Calculated properties

When Cu2SiTe2Se (Imm2) is calculated with r2SCAN+rVV10, the incompressibility is 65 GPa.

We ran r2SCAN+rVV10 on NaAc3Se4 (Pm-3m) and found that its incompressibility is 62 GPa.

We ran r²SCAN on V2RhC (P6_3/mmc) and found that its incompressibility is 259 GPa.

We ran r²SCAN on Ce3Ga (Pm-3m) and found that its incompressibility is 40 GPa.

We ran r²SCAN on ThHg6 (P4/mmm) and found that its incompressibility is 60 GPa.

We ran r²SCAN on Mn6FeCo (P4/mmm) and found that its incompressibility is 112 GPa.

When half-Heusler MgNiSb is calculated with r²SCAN, the incompressibility is 93 GPa.

We ran r²SCAN on Mn5Ir (Cmmm) and found that its incompressibility is 108 GPa.

When CuAuS3 (C2/c) is calculated with r²SCAN, the incompressibility is 22 GPa.

When Cs2ZnI4 (cesium tetraiodozincate) (Pnma) is calculated with r²SCAN, the incompressibility is 9 GPa.

When C4N6 (Cmce) is calculated with r²SCAN, the incompressibility is 6 GPa.

When LiBaScS3 (Cmcm) is calculated with r²SCAN, the incompressibility is 58 GPa.

When Mn3Co4Ga (P4/mmm) is calculated with r²SCAN, the incompressibility is 200 GPa.

We ran r²SCAN on Sc4TiN4 (I4/m) and found that its incompressibility is 177 GPa.

When CsCd4As3 (P4/mmm) is calculated with r²SCAN, the incompressibility is 30 GPa.

We ran r2SCAN+rVV10 on Cd3BeS4 (I-42m) and found that its incompressibility is 71 GPa.

When Fe7Ge3 (C2/m) is calculated with r²SCAN, the incompressibility is 142 GPa.

When CuFe2(PO4)3 (P-1) is calculated with r2SCAN+U, the incompressibility is 117 GPa.

We ran r²SCAN on YNiSi (P4/nmm) and found that its incompressibility is 100 GPa.

When Sr3CaMn2FeO10 (I4mm) is calculated with r²SCAN, the incompressibility is 159 GPa.

We ran r²SCAN on LaBiO3 (R3c) and found that its incompressibility is 45 GPa.

When TlPb2Se3 (Immm) is calculated with r2SCAN+rVV10, the incompressibility is 50 GPa.

We ran r²SCAN on WMn2B4 (Immm) and found that its incompressibility is 274 GPa.

We ran r²SCAN on Sc2Ge2O7 (scandium pyrogermanate) (Fd-3m) and found that its incompressibility is 235 GPa.